Calculations on Mo1 P3 Ta1 W1 [P3m1] with DFT-r2SCAN (remark: doubtful: it includes the strain energy of another functional's geometry) yield a formation energy of -0.68 eV atom⁻¹.